Compound, Symmetry, Case, Functional, dNN(K–C) at q = -2 [Å], off-center displacement of K (charge state -2) [Å]
C, "Fd-3m, no. 227", substitutional K dopant, DD-RSH-CAM, 1.91, 0.35